Simulation summary

Cd2SeS [Cm]; PBE; computed energy band gap: 0.86 eV
Mg3InC [Pm-3m, cubic]; PBEsol; softest optical mode frequency at q = 0 (negative if unstable): 131.4 cm⁻¹; electron-phonon mass enhancement parameter λ: 0.321; mean free path of electrons at room temperature: 13.34 nm